DFT results

- amorphous SiO2 surface bearing 4.1 OH groups per nm², reaction [C2H3O2]* + Ru(tmm)(CO)3 → [C2H3O2]Ru(tmm)(CO)2* + CO (Ru(tmm)(CO)3 = tricarbonyl(trimethylenemethane)ruthenium) at a full inhibitor layer of acetic acid (bound by AcOH + OH* → C2H3O2* + H2O; 3.4 per nm²), less one molecule per cell,, 1.45 nm² periodic slab, gas held at 10 Pa: transition-state theory on rev-vdW-DF2//r2SCAN+rVV10 (remark: not checked against measurements; an unconfirmed saddle; one patch of a glass that a learned potential made; the slab has a lower form; with estimated vibrations) log10 of the first-order rate constant for reaction of the adsorbed species, in s⁻¹, at 250 °C -5.1